Crystal; Space group; Method; Energy of formation [eV per atom]
VCrSi4; P4/mmm; r2SCAN; -0.32
Ru3V2Ge2; R3m; PBE; -0.33
N2S6Cl4O6; P-1; r2SCAN+D4; -0.47
CrCaRbF5; Pmmm; r2SCAN+U+rVV10; -3.28
Nb3NaO8; Pmmn; r2SCAN; -2.82
Cs5Pt4Tl; P-42m; r2SCAN; 0.21
LaNi4Ga; Cmmm; r2SCAN; -0.41
NiAg2Cl6; C2/m; r2SCAN; -0.64
U3PaSb5; P63/mcm; r2SCAN+rVV10; -0.64
PtHf6As2; P-6; r2SCAN; -0.84
BeLi2O2; P3221; r2SCAN; -2.27
TiK2S3; C2/c; PBE; -1.39